[SevenNet-l3i5 (machine-learned potential)] La4NiAg2Ga (R-3m) (remark: without LO-TO splitting): highest zone-center phonon = 106 cm-1